{"formula": "amorphous InGaZnO4 of low density (5.24 g/cm³)", "case": "O atom (bonded to 2 In and 1 Ga; 3.77 Å from the defect) at an O vacancy holding two H (charge +2; as one H on metal and a hydroxyl; the missing O was bonded to 2 Ga and 1 Zn; nearest metals Ga at 1.7 Å, Ga at 1.9 Å, In at 4.0 Å, Ga at 4.0 Å and Zn at 4.2 Å)", "xc": "LAK on r2SCAN geometries", "remark": "such values missed their lab check; a learned potential made the glass", "¹⁷O C_Q [MHz]": 4.35}